{"compound": "trigonal Al3O2", "space_group": "P-3m1, No. 164", "method": "r2SCAN meta-GGA", "heat of formation [eV per atom]": -2.04}
{"compound": "NbSBr", "space_group": "R3m", "method": "r2SCAN+rVV10", "volume per atom [Å³/atom]": 22.3}
{"compound": "tetragonal Mn2IrGaB", "space_group": "P4/mmm, No. 123", "method": "a learned potential, which relaxed it where DFT didn't", "MLIP-optimized volume [Å³/atom]": 12.94, "formation energy from geometry optimization with a machine learning interatomic potential alone [eV per atom]": -0.129, "energy relative to competing phases after MLIP-only relaxation [meV/atom]": 284}
{"compound": "tetragonal ferric niobate", "space_group": "I4_1md, No. 109", "method": "r2SCAN meta-GGA", "max. atomic moment [Bohr magnetons]": 3.87, "magnetisation μ_0M [T]": 0.00, "energy gain of the FM state over the most stable alternative spin configuration [meV per magnetic atom]": -122}
{"compound": "Na2MnTeO6", "space_group": "P-31c", "method": "r2SCAN meta-GGA", "volume per atom [Å³/atom]": 11.9}
{"compound": "trigonal Li2PtI6", "space_group": "P-31m, No. 162", "method": "HSE06 hybrid DFT", "calculated band-gap energy [eV]": 1.12}
{"compound": "Os2TaIn", "space_group": "Fm-3m", "method": "r2SCAN meta-GGA", "bulk modulus K [GPa]": 269}
{"compound": "hexagonal HfFe6Ge6", "space_group": "P6/mmm, No. 191", "method": "r2SCAN meta-GGA", "heat of formation [eV per atom]": -0.17}